clean rhodium (111) surface, ordered monolayer of the phosphonic acid C10H6F17O3P (R-PO(OH)2 → RPO3* + H2, R = 1H,1H,2H,2H-perfluorodecyl), 3.22 molecules per nm², 2 per cell
functional: BEEF-vdW on rev-vdW-DF2 geometries
remark: not checked against measurements
per-molecule reaction energy ΔEr (from the uncoated surface and gaseous reactant, ΔEr < 0 favorable): -1.28 eV
work function of the surface without the monolayer: 5.36 eV

bare (101̄0) surface of GaN, ordered monolayer of the carboxylic acid C19H38O2 (R-COOH → RCOO* + H*, R = octadecyl, H* on a surface anion), 4.06 molecules per nm², 2 per cell
functional: optB88-vdW on rev-vdW-DF2 geometries
remark: not checked against measurements
per-molecule reaction energy ΔEr (from the uncoated surface and gaseous reactant, ΔEr < 0 favorable): -5.23 eV

clean cobalt (0001) surface, ordered monolayer of the carboxylic acid C11H5F17O2 (R-COOH → RCOO* + ½ H2, R = 1H,1H,2H,2H-perfluorodecyl), 2.72 molecules per nm², 1 per cell
functional: rev-vdW-DF2
remark: not checked against measurements
per-molecule reaction energy ΔEr (from the uncoated surface and gaseous reactant, ΔEr < 0 favorable): -1.56 eV
area-normalised energy of reaction between the uncoated substrate and the vapour (negative when exothermic): -4.2 eV/nm²
work function of the surface without the monolayer: 5.23 eV

unpassivated (0001) face of hexagonal La₂O₃, ordered monolayer of the amine C8H19N (R-NH2 → RNH2*, R = octyl), 4.99 molecules per nm², 2 per cell
functional: r2SCAN+rVV10 on rev-vdW-DF2 geometries
remark: not checked against measurements
per-molecule reaction energy ΔEr (from the uncoated surface and gaseous reactant, ΔEr < 0 favorable): -1.13 eV

hydroxylated monoclinic HfO₂(001) surface carrying 7.6 bridging OH per nm², ordered monolayer of the aminosilane C12H29NSi (O-H* + R-SiMe2(NMe2) → O-SiMe2R* + HNMe2, R = octyl), 2.53 molecules per nm², 2 per cell
functional: r2SCAN+rVV10 on rev-vdW-DF2 geometries
remark: not checked against measurements
per-molecule reaction energy ΔEr (from the uncoated surface and gaseous reactant, ΔEr < 0 favorable): -1.35 eV

bare (110) surface of NiAl, ordered monolayer of the carboxylic acid C7HF5O2 (R-COOH → RCOO* + ½ H2, R = pentafluorophenyl), 3.46 molecules per nm², 2 per cell
functional: rev-vdW-DF2
remark: not checked against measurements
per-molecule reaction energy ΔEr (from the uncoated surface and gaseous reactant, ΔEr < 0 favorable): -1.92 eV
area-normalised energy of reaction between the uncoated substrate and the vapour (negative when exothermic): -6.7 eV/nm²
work function of the surface without the monolayer: 4.91 eV

(0001) face of α-quartz (SiO₂) carrying 9.7 geminal silanol groups per square nanometre, ordered monolayer of the aminosilane C10H16F9NSi (O-H* + R-SiMe2(NMe2) → O-SiMe2R* + HNMe2, R = 1H,1H,2H,2H-perfluorohexyl), 2.44 molecules per nm², 2 per cell
functional: optB88-vdW on rev-vdW-DF2 geometries
remark: not checked against measurements
per-molecule reaction energy ΔEr (from the uncoated surface and gaseous reactant, ΔEr < 0 favorable): -1.22 eV

bare tetragonal SrTiO3(001), SrO-ended, ordered monolayer of the sulfonic acid C6H6O3S (R-SO3H → RSO3* + H*, R = phenyl, H* on a surface anion), 2.2 molecules per nm², 2 per cell
functional: rev-vdW-DF2
remark: not checked against measurements
per-molecule reaction energy ΔEr (from the uncoated surface and gaseous reactant, ΔEr < 0 favorable): -3.19 eV
area-normalised energy of reaction between the uncoated substrate and the vapour (negative when exothermic): -7.0 eV/nm²

bare (101̄0) surface of AlN, ordered monolayer of the phosphonic acid C11H25O4P (R-PO(OH)2 → RPO3H* + H*, R = 11-hydroxyundecyl, H* on a surface anion), 4.32 molecules per nm², 2 per cell
functional: BEEF-vdW on rev-vdW-DF2 geometries
remark: not checked against measurements; protons moved, so the layer isn't quite the equation's product; the molecules pull a cation off the surface, and may etch it
per-molecule reaction energy ΔEr (from the uncoated surface and gaseous reactant, ΔEr < 0 favorable): -6.01 eV

clean silver (111) surface, ordered monolayer of the phosphonic acid C10H6F17O3P (R-PO(OH)2 → RPO3* + H2, R = 1H,1H,2H,2H-perfluorodecyl), 2.32 molecules per nm², 1 per cell
functional: r2SCAN+rVV10 on rev-vdW-DF2 geometries
remark: not checked against measurements
per-molecule reaction energy ΔEr (from the uncoated surface and gaseous reactant, ΔEr < 0 favorable): -0.93 eV
work function of the surface without the monolayer: 4.52 eV

clean copper (110) surface, ordered monolayer of the thiol C12H26S (R-SH → RS* + ½ H2, R = dodecyl), 4.46 molecules per nm², 2 per cell
functional: optB88-vdW on rev-vdW-DF2 geometries
remark: not checked against measurements; without the metal adatoms that real thiolates bind; a thicker slab binds a little more weakly
per-molecule reaction energy ΔEr (from the uncoated surface and gaseous reactant, ΔEr < 0 favorable): -2.81 eV

bare (100) surface of ZrN, ordered monolayer of the thiol C6H6S (R-SH → RS* + ½ H2, R = phenyl), 4.77 molecules per nm², 2 per cell
functional: rev-vdW-DF2
remark: not checked against measurements
per-molecule reaction energy ΔEr (from the uncoated surface and gaseous reactant, ΔEr < 0 favorable): -2.03 eV
area-normalised energy of reaction between the uncoated substrate and the vapour (negative when exothermic): -9.7 eV/nm²
work function of the surface without the monolayer: 2.75 eV

clean aluminum (111) surface, ordered monolayer of the sulfonic acid C10H5F17O3S (R-SO3H → RSO3* + ½ H2, R = 1H,1H,2H,2H-perfluorodecyl), 3.63 molecules per nm², 1 per cell
functional: BEEF-vdW on rev-vdW-DF2 geometries
remark: not checked against measurements; a thicker slab binds a little more weakly
per-molecule reaction energy ΔEr (from the uncoated surface and gaseous reactant, ΔEr < 0 favorable): -2.86 eV

clean titanium (0001) surface, ordered monolayer of the carboxylic acid C7H6O2 (R-COOH → RCOO* + ½ H2, R = phenyl), 4.49 molecules per nm², 2 per cell
functional: rev-vdW-DF2
remark: not checked against measurements; r2SCAN+rVV10's magnetism here may be an artefact; a carboxylate has bent over, and binds through its carbon too; without spin, though the layer may be magnetic
per-molecule reaction energy ΔEr (from the uncoated surface and gaseous reactant, ΔEr < 0 favorable): -5.19 eV
area-normalised energy of reaction between the uncoated substrate and the vapour (negative when exothermic): -23.3 eV/nm²

bare (110) surface of RuAl, ordered monolayer of the amine C18H39N (R-NH2 → RNH2*, R = octadecyl), 3.19 molecules per nm², 2 per cell
functional: BEEF-vdW on rev-vdW-DF2 geometries
remark: not checked against measurements; r2SCAN+rVV10's magnetism here may be an artefact
per-molecule reaction energy ΔEr (from the uncoated surface and gaseous reactant, ΔEr < 0 favorable): -1.84 eV
work function of the surface without the monolayer: 4.91 eV

uncoated rutile-phase SnO₂(110), ordered monolayer of the phosphonic acid C12H11O3P (R-PO(OH)2 → RPO3H* + H*, R = biphenyl-4-yl, H* on a surface anion), 3.11 molecules per nm², 2 per cell
functional: optB88-vdW on rev-vdW-DF2 geometries
remark: not checked against measurements; sensitive to the slab's thickness; a proton has passed between the heads, so the equation gives their average form
per-molecule reaction energy ΔEr (from the uncoated surface and gaseous reactant, ΔEr < 0 favorable): -4.19 eV